Crystal & Case & Functional & Remark & Result \\
\hline
amorphous phase of HfO$_2$ & reaction Hf-O + H2S → Hf-SH + H-O of one molecule with one Hf-O bond, post-reaction structure, one 2.12 Å bond selected for a low transition state, 7 O on the attacked Hf, 3 Hf on the leaving O, angles to that bond at O of 103° and 141° & r2SCAN+rVV10 & a learned potential made the glass; other bonds change too; the attacked bond doesn't fully break & Bader charge on the attacked Hf atom 2.56 e; atoms-in-molecules (AIM) net charge of the leaving oxygen -1.37 e; Bader charge on the S atom of the molecule -0.64 e; AIM charge on the hydrogen atom being transferred 0.63 e \\
amorphous phase of HfSiO$_4$ & reaction Hf-O + HBr → Hf-Br + H-O of one molecule with one Hf-O bond, at one 1.99 Å bond picked for a low transition state, with the attacked Hf bonded to 5 O, and the leaving O to 1 Si and 1 Hf at an angle of 109° to the bond, with the molecule beside it, before it reacts & r2SCAN+rVV10 & a learned potential made the glass & Bader charge on the attacked Hf atom 2.60 e; atoms-in-molecules (AIM) net charge of the leaving oxygen -1.46 e; Bader charge on the Br atom of the molecule -0.23 e; AIM charge on the hydrogen atom being transferred 0.23 e \\